First-principles data

ordered ScHf0.25Zr0.75 (Pmn21, No. 31) by r²SCAN -> 44 component of the elastic stiffness tensor in Voigt notation 37.0 GPa, 55 component of the elastic stiffness tensor in Voigt notation 35.4 GPa, 66 component of the elastic stiffness tensor in Voigt notation 38.2 GPa
C18H42O2OsP2 (P-1, No. 2) by r2SCAN+rVV10 -> 24 component of the elastic stiffness tensor in Voigt notation 0.3 GPa, 25 component of the elastic stiffness tensor in Voigt notation 0.5 GPa, 26 component of the elastic stiffness tensor in Voigt notation -2.1 GPa, 34 component of the elastic stiffness tensor in Voigt notation 5.6 GPa, 35 component of the elastic stiffness tensor in Voigt notation -1.3 GPa, 36 component of the elastic stiffness tensor in Voigt notation -0.1 GPa
AlCu5Sc6 (Cmmm, No. 65) by r²SCAN -> 11 component of the elastic stiffness tensor in Voigt notation 156 GPa, 12 component of the elastic stiffness tensor in Voigt notation 49.5 GPa, 13 component of the elastic stiffness tensor in Voigt notation 76.0 GPa, 22 component of the elastic stiffness tensor in Voigt notation 158 GPa, 23 component of the elastic stiffness tensor in Voigt notation 68.4 GPa, 33 component of the elastic stiffness tensor in Voigt notation 128 GPa
VPb2OF6 (C2/c, No. 15) by r2SCAN+U -> 44 component of the elastic stiffness tensor in Voigt notation 20.9 GPa, 55 component of the elastic stiffness tensor in Voigt notation 21.1 GPa, 66 component of the elastic stiffness tensor in Voigt notation 23.3 GPa, 15 component of the elastic stiffness tensor in Voigt notation 8.1 GPa, 25 component of the elastic stiffness tensor in Voigt notation 1.4 GPa, 35 component of the elastic stiffness tensor in Voigt notation 6.6 GPa
Sr2CoB2O6 (C2/m, No. 12) by r2SCAN+U -> 11 component of the elastic stiffness tensor in Voigt notation 206 GPa, 12 component of the elastic stiffness tensor in Voigt notation 88.3 GPa, 13 component of the elastic stiffness tensor in Voigt notation 61.4 GPa, 22 component of the elastic stiffness tensor in Voigt notation 280 GPa, 23 component of the elastic stiffness tensor in Voigt notation 58.8 GPa, 33 component of the elastic stiffness tensor in Voigt notation 144 GPa
PbCl2-type ThS2 by r²SCAN -> 44 component of the elastic stiffness tensor in Voigt notation 22.6 GPa, 55 component of the elastic stiffness tensor in Voigt notation 38.6 GPa, 66 component of the elastic stiffness tensor in Voigt notation 51.0 GPa
C12H19NO4 (P21, No. 4) by r2SCAN+rVV10 -> 44 component of the elastic stiffness tensor in Voigt notation 11.3 GPa, 55 component of the elastic stiffness tensor in Voigt notation 8.8 GPa, 66 component of the elastic stiffness tensor in Voigt notation 8.9 GPa, 15 component of the elastic stiffness tensor in Voigt notation 2.0 GPa, 25 component of the elastic stiffness tensor in Voigt notation -0.5 GPa, 35 component of the elastic stiffness tensor in Voigt notation -2.8 GPa
cadmium thiogallate (Ga2CdS4) by r²SCAN -> 11 component of the elastic stiffness tensor in Voigt notation 63.7 GPa, 12 component of the elastic stiffness tensor in Voigt notation 28.7 GPa, 13 component of the elastic stiffness tensor in Voigt notation 37.0 GPa, 33 component of the elastic stiffness tensor in Voigt notation 60.0 GPa, 44 component of the elastic stiffness tensor in Voigt notation 35.1 GPa, 66 component of the elastic stiffness tensor in Voigt notation 30.3 GPa
Dy2OsB6 (Pbam) by r²SCAN -> 44 component of the elastic stiffness tensor in Voigt notation 201 GPa, 55 component of the elastic stiffness tensor in Voigt notation 206 GPa, 66 component of the elastic stiffness tensor in Voigt notation 219 GPa
CoZnF5 (C2/c, No. 15) by r2SCAN+U (remark: elastically unstable) -> 11 component of the elastic stiffness tensor in Voigt notation 168 GPa, 12 component of the elastic stiffness tensor in Voigt notation 30.1 GPa, 13 component of the elastic stiffness tensor in Voigt notation 62.7 GPa, 22 component of the elastic stiffness tensor in Voigt notation 162 GPa, 23 component of the elastic stiffness tensor in Voigt notation 62.7 GPa, 33 component of the elastic stiffness tensor in Voigt notation 140 GPa
YSn3S6 (P21/m) by r²SCAN -> 46 component of the elastic stiffness tensor in Voigt notation 1.8 GPa
Sc6CO3N2 (C2/m, No. 12) by r²SCAN -> 44 component of the elastic stiffness tensor in Voigt notation 138 GPa, 55 component of the elastic stiffness tensor in Voigt notation 138 GPa, 66 component of the elastic stiffness tensor in Voigt notation 147 GPa, 15 component of the elastic stiffness tensor in Voigt notation 1.0 GPa, 25 component of the elastic stiffness tensor in Voigt notation -1.4 GPa, 35 component of the elastic stiffness tensor in Voigt notation 0.1 GPa
Cu8K3S6 (C2/m, No. 12) by r²SCAN -> 46 component of the elastic stiffness tensor in Voigt notation 2.8 GPa
NbCoCa2O6 (P21/c, No. 14) by r2SCAN+U -> 46 component of the elastic stiffness tensor in Voigt notation -0.4 GPa
Ga4Zn2Y3 (C2/m, No. 12) by r²SCAN -> 11 component of the elastic stiffness tensor in Voigt notation 155 GPa, 12 component of the elastic stiffness tensor in Voigt notation 47.0 GPa, 13 component of the elastic stiffness tensor in Voigt notation 27.0 GPa, 22 component of the elastic stiffness tensor in Voigt notation 182 GPa, 23 component of the elastic stiffness tensor in Voigt notation 47.3 GPa, 33 component of the elastic stiffness tensor in Voigt notation 164 GPa
ZnSc2(SeO3)4 (Pc) by r²SCAN -> 11 component of the elastic stiffness tensor in Voigt notation 81.1 GPa, 12 component of the elastic stiffness tensor in Voigt notation 26.7 GPa, 13 component of the elastic stiffness tensor in Voigt notation 30.8 GPa, 22 component of the elastic stiffness tensor in Voigt notation 63.0 GPa, 23 component of the elastic stiffness tensor in Voigt notation 26.1 GPa, 33 component of the elastic stiffness tensor in Voigt notation 56.9 GPa
half-Heusler CoNbSb (F-43m, No. 216) by r²SCAN -> 11 component of the elastic stiffness tensor in Voigt notation 272 GPa, 12 component of the elastic stiffness tensor in Voigt notation 116 GPa, 44 component of the elastic stiffness tensor in Voigt notation 47.4 GPa
BaCa6Mg6 (Immm) by r²SCAN -> 11 component of the elastic stiffness tensor in Voigt notation 42.0 GPa, 12 component of the elastic stiffness tensor in Voigt notation 17.2 GPa, 13 component of the elastic stiffness tensor in Voigt notation 11.5 GPa, 22 component of the elastic stiffness tensor in Voigt notation 43.6 GPa, 23 component of the elastic stiffness tensor in Voigt notation 9.0 GPa, 33 component of the elastic stiffness tensor in Voigt notation 51.9 GPa
CeCr4Al8 (I4/mmm) by r²SCAN -> 11 component of the elastic stiffness tensor in Voigt notation 224 GPa, 12 component of the elastic stiffness tensor in Voigt notation 20.9 GPa, 13 component of the elastic stiffness tensor in Voigt notation 35.0 GPa, 33 component of the elastic stiffness tensor in Voigt notation 178 GPa, 44 component of the elastic stiffness tensor in Voigt notation 86.4 GPa, 66 component of the elastic stiffness tensor in Voigt notation 71.1 GPa
NbHf5Si4 (P4/m, No. 83) by r²SCAN -> 11 component of the elastic stiffness tensor in Voigt notation 329 GPa, 12 component of the elastic stiffness tensor in Voigt notation 71.9 GPa, 13 component of the elastic stiffness tensor in Voigt notation 101 GPa, 33 component of the elastic stiffness tensor in Voigt notation 231 GPa, 44 component of the elastic stiffness tensor in Voigt notation 129 GPa, 66 component of the elastic stiffness tensor in Voigt notation 102 GPa
Hf3Zr3AlBi2 (P-62m) by r²SCAN -> 11 component of the elastic stiffness tensor in Voigt notation 194 GPa, 12 component of the elastic stiffness tensor in Voigt notation 82.2 GPa, 13 component of the elastic stiffness tensor in Voigt notation 66.8 GPa, 33 component of the elastic stiffness tensor in Voigt notation 161 GPa, 44 component of the elastic stiffness tensor in Voigt notation 64.3 GPa
Li3GaB2O6 (P-1, No. 2) by r²SCAN -> 24 component of the elastic stiffness tensor in Voigt notation -28.9 GPa, 25 component of the elastic stiffness tensor in Voigt notation -8.5 GPa, 26 component of the elastic stiffness tensor in Voigt notation 12.7 GPa, 34 component of the elastic stiffness tensor in Voigt notation -38.6 GPa, 35 component of the elastic stiffness tensor in Voigt notation 0.6 GPa, 36 component of the elastic stiffness tensor in Voigt notation 0.6 GPa
AgPt3Sr4 (Pmm2, No. 25) by r²SCAN -> 44 component of the elastic stiffness tensor in Voigt notation 29.3 GPa, 55 component of the elastic stiffness tensor in Voigt notation 21.3 GPa, 66 component of the elastic stiffness tensor in Voigt notation 29.7 GPa
HfTiON2 (I4mm) by r²SCAN -> 11 component of the elastic stiffness tensor in Voigt notation 211 GPa, 12 component of the elastic stiffness tensor in Voigt notation 159 GPa, 13 component of the elastic stiffness tensor in Voigt notation 129 GPa, 33 component of the elastic stiffness tensor in Voigt notation 273 GPa, 44 component of the elastic stiffness tensor in Voigt notation 23.4 GPa, 66 component of the elastic stiffness tensor in Voigt notation 144 GPa
IrCa2Si2 (C2/m, No. 12) by r²SCAN -> 11 component of the elastic stiffness tensor in Voigt notation 95.6 GPa, 12 component of the elastic stiffness tensor in Voigt notation 48.2 GPa, 13 component of the elastic stiffness tensor in Voigt notation 34.5 GPa, 22 component of the elastic stiffness tensor in Voigt notation 165 GPa, 23 component of the elastic stiffness tensor in Voigt notation 40.9 GPa, 33 component of the elastic stiffness tensor in Voigt notation 179 GPa
C9H6FNO3S (P-1, No. 2) by r2SCAN+rVV10 -> 45 component of the elastic stiffness tensor in Voigt notation 0.7 GPa, 46 component of the elastic stiffness tensor in Voigt notation -0.3 GPa, 56 component of the elastic stiffness tensor in Voigt notation 0.7 GPa
Ba6AgAu (R-3) by r²SCAN -> 11 component of the elastic stiffness tensor in Voigt notation 20.1 GPa, 12 component of the elastic stiffness tensor in Voigt notation 6.8 GPa, 13 component of the elastic stiffness tensor in Voigt notation 6.8 GPa, 33 component of the elastic stiffness tensor in Voigt notation 25.2 GPa, 44 component of the elastic stiffness tensor in Voigt notation 6.2 GPa, 14 component of the elastic stiffness tensor in Voigt notation -1.3 GPa
Ni4RhPd4 (I4/mmm) by r²SCAN -> 11 component of the elastic stiffness tensor in Voigt notation 284 GPa, 12 component of the elastic stiffness tensor in Voigt notation 143 GPa, 13 component of the elastic stiffness tensor in Voigt notation 166 GPa, 33 component of the elastic stiffness tensor in Voigt notation 251 GPa, 44 component of the elastic stiffness tensor in Voigt notation 112 GPa, 66 component of the elastic stiffness tensor in Voigt notation 55.9 GPa
Ti6Ni5Ga (P-1) by r²SCAN -> 45 component of the elastic stiffness tensor in Voigt notation -5.5 GPa, 46 component of the elastic stiffness tensor in Voigt notation 8.5 GPa, 56 component of the elastic stiffness tensor in Voigt notation -0.2 GPa
AgAu2O4 (I41/a) by r²SCAN -> 11 component of the elastic stiffness tensor in Voigt notation 185 GPa, 12 component of the elastic stiffness tensor in Voigt notation 79.1 GPa, 13 component of the elastic stiffness tensor in Voigt notation 67.4 GPa, 33 component of the elastic stiffness tensor in Voigt notation 187 GPa, 44 component of the elastic stiffness tensor in Voigt notation 36.7 GPa, 66 component of the elastic stiffness tensor in Voigt notation 38.3 GPa
Fe2Pd8In (C2/m) by r²SCAN -> 44 component of the elastic stiffness tensor in Voigt notation 73.3 GPa, 55 component of the elastic stiffness tensor in Voigt notation 37.3 GPa, 66 component of the elastic stiffness tensor in Voigt notation 77.4 GPa, 15 component of the elastic stiffness tensor in Voigt notation -16.7 GPa, 25 component of the elastic stiffness tensor in Voigt notation 6.1 GPa, 35 component of the elastic stiffness tensor in Voigt notation 14.9 GPa
SnZnCu2Se3S (P1, No. 1) by r²SCAN -> 44 component of the elastic stiffness tensor in Voigt notation 39.7 GPa, 55 component of the elastic stiffness tensor in Voigt notation 39.1 GPa, 66 component of the elastic stiffness tensor in Voigt notation 39.1 GPa, 14 component of the elastic stiffness tensor in Voigt notation 0.0 GPa, 15 component of the elastic stiffness tensor in Voigt notation 0.6 GPa, 16 component of the elastic stiffness tensor in Voigt notation -0.2 GPa